* α-quartz O₂Si, Cuᵢ, net spin 1 μB at charge 0 and 0 μB at charge -1, in a metastable form at charge 0: r2SCAN (remark: one charge is never the lowest (negative U); this method missed its lab check) trap level Et − Ev (0/-) 3.00 eV, trap depth Ec − Et (0/-) 3.61 eV
* monoclinic HfO2 (P21/c), Mn on Hf's site, net spin 4 μB at charge -1 and 5 μB at charge -2: r2SCAN (remark: this method missed its lab check) trap level Et − Ev (-/2-) 2.44 eV, trap depth Ec − Et (-/2-) 2.15 eV
* bixbyite In₂O₃ (Ia3̄), N_O-F_O, in its lowest form at each charge: DD-r2SCAN (remark: the pair may not be bound; its two charges lie on unlike sites or axes; not checked against measurements) trap level Et − Ev (2+/+) 1.51 eV, dε(+2/+1)/dP, referenced to the VBM -3 meV/GPa, d(EC − ET)/dp, +2/+1 level 38 meV/GPa
* Si_Hf defect in a free-standing 1T-HfS₂ monolayer: HSE06 (remark: one charge is never the lowest in HSE06 (negative U); such values missed their lab check) trap level Et − Ev (2+/+) 0.51 eV, trap depth Ec − Et (2+/+) 1.67 eV, (+2/+1) charge transition level relative to the vacuum level -6.55 eV, trap level Et − Ev (+/0) -0.03 eV, trap depth Ec − Et (+/0) 2.22 eV, (+1/0) charge transition level relative to the vacuum level -7.09 eV
* monoclinic O₂Zr (P2₁/c), Arᵢ: DD-RSH-CAM (remark: the carriers may be the host's own; a lower state may be missing; a charge may not be stable; the guest may have taken a host atom's site; this method missed its lab check) trap level Et − Ev (4+/2+) 0.70 eV, trap depth Ec − Et (4+/2+) 5.59 eV
* ZrSiO4 (I41/amd), vacancy of Si, in its lowest form at each charge: HSEsol (remark: the same atoms are lower as another defect; a doubtful state; not checked against measurements) trap level Et − Ev (0/-) 2.29 eV, dε(0/-1)/dP, referenced to the VBM -1 meV/GPa, d(EC − ET)/dp, 0/-1 level 27 meV/GPa
* Cl on S's site beside Cl on S's site in the same plane in free-standing monolayer 2H-WS2: rev-vdW-DF2 (remark: such values missed their lab check) trap level Et − Ev (0/-) 1.90 eV, trap depth Ec − Et (0/-) -0.04 eV, (0/-1) charge transition level relative to the vacuum level -4.03 eV
* BN (F-43m), copper-for-boron substitution, minimum-energy configuration at every charge state: HSE06 (remark: not checked against measurements) trap level Et − Ev (-/2-) 3.77 eV, dε(-1/-2)/dP, referenced to the VBM 5 meV/GPa, d(EC − ET)/dp, -1/-2 level -1 meV/GPa
* β-N₄Si₃, O_N-Mg_Si, in its lowest form at each charge: r2SCAN (remark: one charge would lose its carrier to a band; not checked against measurements) trap level Et − Ev (+/0) -0.16 eV, dε(+1/0)/dP, referenced to the VBM -1 meV/GPa, d(EC − ET)/dp, +1/0 level 15 meV/GPa
* zinc-blende Si₀.₅Ge₀.₅ (F4̄3m), Fᵢ, an ordered alloy, net spin 0 μB at charge +1 and 1 μB at charge 0: r2SCAN (remark: the same atoms are lower as another defect; one charge is never the lowest (negative U); this method missed its lab check) trap level Et − Ev (+/0) 0.58 eV, trap depth Ec − Et (+/0) 0.19 eV
* O interstitial in amorphous In-Zn-O (In:Zn = 1:1), at a site where it rests at charge 0 as a peroxide ion, with O bonded to Zn at 2.08 Å, In at 2.18 Å, and O bonded to Zn at 1.96 Å, In at 2.19 Å, Zn at 2.36 Å: HSE06 (remark: a learned potential made the glass; not checked against measurements, and a related check on crystals missed; one site in one model) trap level Et − Ev (0/2-) 1.43 eV
* 4H-SiC (P63mc), interstitial Ir, net spin 0 μB at charge +3 and 1 μB at charge +2: r2SCAN (remark: one charge is never the lowest (negative U); this method missed its lab check) trap level Et − Ev (3+/2+) 0.91 eV, trap depth Ec − Et (3+/2+) 1.70 eV
* sinoite (N₂OSi₂), V_Si-O_N, in its lowest form at each charge: HSE06 (remark: not checked against measurements) trap level Et − Ev (+/0) 1.33 eV, dε(+1/0)/dP, referenced to the VBM -4 meV/GPa, d(EC − ET)/dp, +1/0 level 62 meV/GPa
* Ti adatom on a freestanding GaS monolayer: dielectric-dependent range-separated hybrid r2SCAN (remark: such values missed their lab check) trap level Et − Ev (2+/+) 1.10 eV, trap depth Ec − Et (2+/+) 3.20 eV, (+2/+1) charge transition level relative to the vacuum level -6.24 eV, trap level Et − Ev (+/0) 2.27 eV, trap depth Ec − Et (+/0) 2.02 eV, (+1/0) charge transition level relative to the vacuum level -5.06 eV
* zinc-blende SeZn, B_Se: r2SCAN with HSE06 band edges (remark: the host's gap may be too narrow) trap level Et − Ev (+/0) 0.63 eV, trap depth Ec − Et (+/0) 1.79 eV, trap level Et − Ev (0/-) 1.09 eV, trap depth Ec − Et (0/-) 1.33 eV, trap level Et − Ev (-/2-) 1.82 eV, trap depth Ec − Et (-/2-) 0.60 eV; vs expt.: SeZn (F-43m): defect level below the conduction band 25.6 meV (for B, donor)
* wurtzite GaN (P63mc), Mn on Ga's site, net spin 2 μB at charge +2 and 3 μB at charge +1: r2SCAN (remark: this method missed its lab check) trap level Et − Ev (2+/+) 0.39 eV, trap depth Ec − Et (2+/+) 1.98 eV
* vacancy of N in free-standing monolayer ZrNCl (β): rev-vdW-DF2 (remark: such values missed their lab check) trap level Et − Ev (2+/+) 0.07 eV, trap depth Ec − Et (2+/+) 1.84 eV, (+2/+1) charge transition level relative to the vacuum level -6.81 eV
* W adatom on free-standing monolayer 2H-MoTe₂: r2SCAN+rVV10 + spin-orbit coupling (remark: the same atoms are lower as another defect; such values missed their lab check) trap level Et − Ev (+/0) 0.17 eV, trap depth Ec − Et (+/0) 0.87 eV, (+1/0) charge transition level relative to the vacuum level -4.78 eV, trap level Et − Ev (0/-) 1.28 eV, trap depth Ec − Et (0/-) -0.24 eV, (0/-1) charge transition level relative to the vacuum level -3.67 eV
* B-O₅Ta₂ (C2/c), Er_Ta: r2SCAN with HSE06 band edges + a polaron self-interaction correction (remark: a charge may not be stable; the host's gap is unsure; the carriers probably lie mostly on the host's atoms; 4f levels left out) trap level Et − Ev (-/2-) 1.18 eV, trap depth Ec − Et (-/2-) 3.56 eV
* Ni interstitial in a-Si₃N₄, mean over cells' lowest sites: DD-PBE0 on r2SCAN geometries (remark: not checked against measurements; a learned potential made the glass; the guest binds to a flaw of the glass in some cells; charge or spin leaves the guest in some cells) trap level Et − Ev (0/-) 3.17 eV
* Sn on Si's site in free-standing monolayer MoSi2N4: r2SCAN+rVV10 + spin-orbit coupling (remark: an unsure charge correction; such values missed their lab check) trap level Et − Ev (-/2-) 1.54 eV, trap depth Ec − Et (-/2-) 0.37 eV, (-1/-2) charge transition level relative to the vacuum level -3.94 eV
* cubic diamond (C), V_C-V_C, in its lowest form at each charge: HSE06 (remark: the spin is unsure) trap level Et − Ev (-/2-) 3.10 eV, dε(-1/-2)/dP, referenced to the VBM 1 meV/GPa, d(EC − ET)/dp, -1/-2 level 4 meV/GPa
* an adatom of Hf on free-standing monolayer 1T-SnS2: rev-vdW-DF2 (remark: a carrier spreads over the cell; such values missed their lab check) trap level Et − Ev (2+/+) 0.41 eV, trap depth Ec − Et (2+/+) 1.07 eV, (+2/+1) charge transition level relative to the vacuum level -6.53 eV
* Cl substitutional at the Bi site of freestanding single-layer BiOCl: dielectric-dependent range-separated hybrid r2SCAN (remark: one charge is never the lowest in HSE06 (negative U); such values missed their lab check) trap level Et − Ev (2+/+) 1.50 eV, trap depth Ec − Et (2+/+) 3.43 eV, (+2/+1) charge transition level relative to the vacuum level -7.31 eV, trap level Et − Ev (+/0) 0.97 eV, trap depth Ec − Et (+/0) 3.97 eV, (+1/0) charge transition level relative to the vacuum level -7.84 eV